{"formula": "CsRbLiInCl6", "sg": "F-43m", "xc": "PBEsol", "static dielectric constant": 12.8}